Calculated properties

Q: What does r2SCAN+D3(BJ) give for CClN in I4mm, tetragonal (P = 3 GPa) (remark: doubtful: two programs disagree under rVV10)?
A: The average electron effective mass is 1.10 m0.

Q: What does HSE06+D3(BJ) give for C2Cl4N3As in Cmcm, orthorhombic (with the lattice vectors of C2Cl4N3P)?
A: The calculated min. direct gap is 4.197 eV.